DFT results

[r²SCAN] GaAs, Re replacing Ga, charge-neutral: nearest-neighbor Re–As distance (4 As atoms) = 2.39 angstrom, Re–As bond-stretching force constant (4 nearest As neighbours) = 11.0 eV/Å²